## Lu2H2ClI3 in P3m1
rVV10 results
remark: doubtful
mean electron effective mass: 0.81 electron masses

## Mg2Zn2Cd2S4TeSe in Cm, 1 + 1 superlattice
GGA-PBEsol results
mean electron effective mass: 0.15 electron masses

## SrLiCuO2 in Imma, superlattice with 1/1 periodicity
GGA-PBEsol results
remark: doubtful: two programs disagree under PBEsol
mean electron effective mass: 1.04 electron masses

## Cd4MgHgSe4Te2 in Pmm2, superlattice with 1/1 periodicity
r2SCAN meta-GGA results
mean electron effective mass: 0.09 electron masses

## LiNaTa2Se6 in Amm2
r2SCAN meta-GGA results
mean electron effective mass: 0.79 electron masses

## CsKV2N4 in F-43m
GGA-PBEsol results
mean electron effective mass: 0.20 electron masses

## HfAuIn in F-43m
r2SCAN meta-GGA results
mean electron effective mass: 0.36 electron masses

## LiBaCaCuO4 in Pmm2, 2 + 2 superlattice
BEEF-vdW results
mean electron effective mass: 1.33 electron masses

## SrLaLiSTe2 in Cmcm
GGA-PBEsol results
mean electron effective mass: 0.44 electron masses

## Cs2Pb2AsP in R3m, superlattice with 1/1 periodicity
LAK results
mean electron effective mass: 0.67 electron masses

## In2H2SeS in P-1, superlattice with 2/2 periodicity
r2SCAN+D3(BJ) results
mean electron effective mass: 0.29 electron masses

## Ga4P2AsSb in I-4
rSCAN results
mean electron effective mass: 0.09 electron masses

## AgAuAl2S4 in P3m1, 1 + 1 superlattice
HSE06 hybrid DFT results
mean electron effective mass: 0.36 electron masses

## delafossite AgInO2 in R-3m
WC results
remark: doubtful: the gap is so narrow that the bands may be inverted
mean electron effective mass: 0.27 electron masses

## BaSnN2 in I-42d
GLLB-SC results
mean electron effective mass: 0.35 electron masses

## BaSrC4 in C2/m, superlattice with 2/2 periodicity
rMS-RPBEl results
mean electron effective mass: 0.59 electron masses

## ZrGeO4 in I4_1/amd
GGA-PBEsol results
mean electron effective mass: 0.57 electron masses

## HfZrSSe3 in Pm
OFR2 results
remark: doubtful
mean electron effective mass: 0.55 electron masses

## CuAgAl2O4 in R-3m, superlattice with 2/2 periodicity
GGA-PBEsol results
mean electron effective mass: 1.05 electron masses

## Ba2La2Cu2Se3S3 in Pm, 1 + 1 superlattice
r2SCAN meta-GGA results
mean electron effective mass: 0.58 electron masses

## MgMnMo2O8 in P2, superlattice with 1/1 periodicity
r2SCAN meta-GGA results
mean electron effective mass: 1.43 electron masses

## Ga2Se2Te in I4_1md
DFT-LDA results
mean electron effective mass: 0.15 electron masses

## InS in Pnnm
HSE06 hybrid DFT results
mean electron effective mass: 0.36 electron masses
experiment: electron mass = 0.4 m_e (orthorhombic)

## SrY2Se4 in P2/m
r2SCAN meta-GGA results
mean electron effective mass: 0.44 electron masses